Simulation summary

## CrAmS3 (space group Pnma)
DFT-r2SCAN results
total magnetic moment per atom: 1.80 μB per atom

## NaPtO(SO4) (space group C2/c, No. 15)
DFT-r2SCAN results
total magnetic moment per atom: 0.00 μB per atom

## MoCoP (space group Pnma)
DFT-r2SCAN results
total magnetic moment per atom: 0.05 μB per atom

## HgCdF6 (space group R-3, No. 148)
DFT-r2SCAN results
total magnetic moment per atom: 0.00 μB per atom

## Fe3IBr7 (space group P1, No. 1)
r2SCAN+U+rVV10 results
total magnetic moment per atom: 0.00 μB per atom

## Ra2Rh3O8 (space group P-1, No. 2)
DFT-r2SCAN results
total magnetic moment per atom: 0.00 μB per atom

## Rb3CuNi2F9 (space group C2/m, No. 12)
r2SCAN+U results
total magnetic moment per atom: 0.00 μB per atom

## Fr2NaPuAt6 (space group Fm-3m, No. 225)
r2SCAN+rVV10 results
total magnetic moment per atom: 0.50 μB per atom

## TiV2Mo (space group P4/mmm, No. 123)
DFT-r2SCAN results
total magnetic moment per atom: 0.00 μB per atom

## AcAg2O4 (space group C2/c)
DFT-r2SCAN results
total magnetic moment per atom: 0.00 μB per atom

## C12H16CoN6O2S2 (space group P-1, No. 2)
r2SCAN+rVV10 results
total magnetic moment per atom: 0.08 μB per atom

## MgCo2P (space group Pnma, No. 62)
DFT-r2SCAN results
total magnetic moment per atom: 0.00 μB per atom